DFT results

Crystal, Case, Functional, Remark, Result
Ge in place of Si at the interface of TaSi2(10-10) on Si(001), 1.12×10¹⁴ per cm², DFT (r2SCAN), the contact is strongly strained; an idealized interface; this method failed its lab check, dopant segregation energy (interface minus Si bulk) -0.06 eV; energy to transfer the dopant from the TaSi2 interior to the interface -0.63 eV; partitioning energy (bulk TaSi2 minus bulk Si) 0.57 eV
Ge (110)/AlInAs2 (100) [zincblende (110)], -, r²SCAN+rVV10, not checked against measurements, VBO (Ge relative to AlInAs2) 0.74 eV; CBO (Ge relative to AlInAs2) -0.03 eV
BaNbO3 (110) on SrY2O4 (001), -, r²SCAN+rVV10, -, shortest interfacial contact distance 2.05 Å; interface dipole Δ 0.82 eV
Ba3GeO (010) with a TiH2 (101) overlayer, -, r²SCAN+rVV10 with HSE06 band edges, this method failed a lab check: a barrier's change between two metals on one substrate, electron injection barrier 0.56 eV; hole injection barrier 0.02 eV
Ge4As2Te7 (0001) with a Co2FeAl (111) overlayer, -, r²SCAN+rVV10 with HSE06 band edges, this method failed a lab check: a barrier's change between two metals on one substrate, hole injection barrier 0.22 eV
"largely disordered W3Y on top of Al2O3, with 4.5 interfacial O atoms per nm²", -, r²SCAN with HSE06 band edges, a learned potential made the glass; doubtful, hole injection barrier 4.524 eV
TeO3 (11-20) on BaO2 (110), -, r²SCAN+rVV10, -, interfacial work of separation 0.95 J/m2; shortest interfacial contact distance 2.43 Å; interface dipole Δ 4.72 eV
Ti (10-11)/1L-PdSe2, -, r²SCAN+rVV10 with HSE06 band edges, "the sheet didn't stay whole; this method failed a lab check: a barrier's change between two contacts, against spectra", electron injection barrier 1.164 eV; hole injection barrier 1.081 eV
B13C2 (0001) on MgMoN2 (0001), -, r²SCAN+rVV10, this method failed a lab check: work of separation, interfacial work of separation 3.70 J/m2
monolayer SbI3 stacked on monolayer MoTe2, -, HSE06 with r²SCAN's spin-orbit shift, -, computed band gap Eg of MoTe2 1.367 eV; computed band gap Eg of SbI3 2.416 eV
AgGaSe2 (110)/MgGeAs2 (110), -, r²SCAN+rVV10, not checked against measurements, VBO (AgGaSe2 relative to MgGeAs2) -0.22 eV; CBO (AgGaSe2 relative to MgGeAs2) -0.62 eV
AlTi4N3 (0001) on Ba2ZrS4 (001), -, r²SCAN+rVV10, this method failed a lab check: work of separation, interfacial work of separation 2.00 J/m2
N in place of Si at the interface of MoSi2(001) on Si(110), 0.8×10¹⁴ per cm², DFT (r2SCAN), another sort of site lies lower; the contact is strongly strained; the reference site may not be converged; an idealized interface; this method failed its lab check, dopant segregation energy (interface minus Si bulk) -1.66 eV; energy to transfer the dopant from the MoSi2 interior to the interface -3.50 eV
NiSi2(001)/Si(001) interface with Se substituted for Si, 1.69×10¹⁴ cm⁻², hybrid DFT (HSE06), a lone dopant may differ; an idealized interface; the same calculation in r2SCAN failed its lab check, dopant segregation energy (interface minus Si bulk) -0.67 eV; energy to transfer the dopant from the NiSi2 interior to the interface -0.77 eV; partitioning energy (bulk NiSi2 minus bulk Si) 0.10 eV; dopant-induced shift of the electron Schottky barrier -0.03 eV
"ErSi/Si (100), with Pd segregation", -, DFT (r2SCAN), -, areal energy density of the interface 0.69 J/m2
RuAl (110) coating on fluorite-type BaF2 (111), -, r²SCAN+rVV10, this method failed a lab check: a work of adhesion's change between two substrates, interfacial work of separation 0.57 J/m2; interfacial work of adhesion (bounded above by 2γ of the metal) 0.57 J/m2; Young–Dupré contact angle 142 °
TaB (010) on cubic CdSe (110), -, r²SCAN+rVV10, -, shortest interfacial contact distance 2.60 Å; interface dipole Δ 0.04 eV
I-42d MgSiAs2(001) on C2/m Ga2O3(100), -, r²SCAN+rVV10, -, interfacial work of separation 0.75 J/m2; shortest interfacial contact distance 2.03 Å; interface dipole Δ 0.46 eV
ZnPS3 on In2Se3-oct, -, r²SCAN+rVV10, -, interlayer binding energy 12.82 meV Å⁻²; vdW gap width 3.504 Å; interface dipole Δ -0.079 eV
"ZnSnP2 (100) on AlAs (100), fit 2", -, r²SCAN+rVV10, -, interfacial work of separation 2.37 J/m2; shortest interfacial contact distance 2.37 Å; interface dipole Δ -0.79 eV
NiSi2(001)/Si(001) interface with In substituted for Si, 1.69×10¹⁴ cm⁻², DFT (r2SCAN), an idealized interface; this method failed its lab check, "barrier height for electrons (ΦB,n) 0.17 eV; Schottky barrier height for holes 0.61 eV"
Sc substituting for Ti at the Ti5Si3(10-11)/Si(001) interface, 1.69×10¹⁴ cm⁻², hybrid DFT (HSE06), the contact is strongly strained; an idealized interface; the same calculation in r2SCAN failed its lab check, energy to transfer the dopant from the Ti5Si3 interior to the interface -0.73 eV
Zr3In on β-Ga2O3(001), -, DFT (r2SCAN), -, areal energy density of the interface -3.81 J/m2
Pnma PtSi(100) on I41/amd TbAsO4(100), -, r²SCAN+rVV10 with HSE06 band edges, this method failed a lab check: a barrier's change between two metals on one substrate; 4f levels left out, electron injection barrier 1.43 eV; hole injection barrier 4.57 eV